Q: What does r²SCAN+rVV10 on rev-vdW-DF2 geometries give for an ordered monolayer of the phosphonic acid C11H26NO3P (R-PO(OH)2 → RPO3H* + ½ H2, R = 11-aminoundecyl) on clean Ag(111) (3.97 molecules per nm², 2 per cell) (remark: not checked against measurements)?
A: The average reaction energy per adsorbate (uncoated surface and gas as reference, negative = favourable) is -2.35 eV and the surface work function prior to functionalisation is 4.55 eV.

Q: What does optB88-vdW on rev-vdW-DF2 geometries give for an ordered monolayer of the phosphonic acid C12H11O3P (R-PO(OH)2 → RPO3H* + ½ H2, R = biphenyl-4-yl) on clean Al(111) (4.84 molecules per nm², 2 per cell) (remark: not checked against measurements; a thicker slab binds a little more weakly)?
A: The average reaction energy per adsorbate (uncoated surface and gas as reference, negative = favourable) is -3.42 eV.

Q: What does BEEF-vdW on rev-vdW-DF2 geometries give for an ordered monolayer of the phosphonic acid C12H24F3O3P (R-PO(OH)2 → RPO3H* + ½ H2, R = 12,12,12-trifluorododecyl) on clean Rh(111) (4.02 molecules per nm², 1 per cell) (remark: not checked against measurements)?
A: The average reaction energy per adsorbate (uncoated surface and gas as reference, negative = favourable) is -1.78 eV and the surface work function prior to functionalisation is 5.37 eV.

Task: estimate the optB88-vdW on rev-vdW-DF2 geometries result for an ordered monolayer of the carboxylic acid C12H22O2 (R-COOH → RCOO* + ½ H2, R = undec-10-enyl) on clean W(110) (3.54 molecules per nm², 1 per cell) (remark: not checked against measurements; a carboxylate has bent over, and binds through its carbon too).
Answer: average reaction energy per adsorbate (uncoated surface and gas as reference, negative = favourable) -3.48 eV